Computed values

* (001) Fe surface (Fm3̄m, cubic), 18.7 Å film: PBEsol (remark: doubtful) mean distance to the nearest neighbour 2.379 Å, distance between the film's outermost nuclei 16.96 Å, shortest distance between two atoms 2.341 Å
* RbAgHfTe3 (P21/m), (010) surface, 4.2 Å film: PBEsol mean distance to the nearest neighbour 2.857 Å, distance between the film's outermost nuclei 3.543 Å, shortest distance between two atoms 2.676 Å
* AlB₅N₆ (Cm, monoclinic), 2D sheet, 1 layer: rev-vdW-DF2 mean distance to the nearest neighbour 1.488 Å, height between the outermost atoms 3.238 Å, lattice constant a 4.533 Å
* (101̄0) ScAgGe surface (P6̄2m, hexagonal), 15.7 Å film: PBEsol mean distance to the nearest neighbour 2.670 Å, distance between the film's outermost nuclei 14.60 Å, shortest distance between two atoms 2.577 Å
* (110) chalcopyrite CuGaSe₂ surface, 9.8 Å film: PBEsol mean distance to the nearest neighbour 2.361 Å, distance between the film's outermost nuclei 8.660 Å, shortest distance between two atoms 2.303 Å
* MoReSe4 (C2/m), sheet, 1 layer: PBE+D3(BJ) mean distance to the nearest neighbour 2.518 Å, height between the outermost atoms 3.621 Å, lattice constant a 3.204 Å, lattice constant b 5.713 Å
* (110) thortveitite-type In₂Ge₂O₇ surface, 5.3 Å film: PBE mean distance to the nearest neighbour 1.844 Å, distance between the film's outermost nuclei 4.480 Å, shortest distance between two atoms 1.768 Å
* (100) Zr₂Au surface (I4/mmm, tetragonal), 5.0 Å film: PBE mean distance to the nearest neighbour 2.898 Å, distance between the film's outermost nuclei 3.327 Å, shortest distance between two atoms 2.879 Å
* (010) Li₄GeSiS₆ surface (Cm, monoclinic), 5.9 Å film: PBE mean distance to the nearest neighbour 2.240 Å, distance between the film's outermost nuclei 3.849 Å, shortest distance between two atoms 2.092 Å
* YSb, (001)-oriented slab, about 9 Å thick, with La for the outermost Y: PBE mean distance to the nearest neighbour 3.103 Å, height between the outermost atoms 6.440 Å, distance from a replaced site to the nearest atom of the rest of the film 3.103 Å
* (112̄0) Tl₂VCS surface (P6̄m2, hexagonal), 6.9 Å film: PBEsol mean distance to the nearest neighbour 2.358 Å, distance between the film's outermost nuclei 6.548 Å, shortest distance between two atoms 1.779 Å
* ZrTiSi4 (Amm2), (010) surface, 5.4 Å film: LDA mean distance to the nearest neighbour 2.495 Å, distance between the film's outermost nuclei 3.839 Å, shortest distance between two atoms 2.373 Å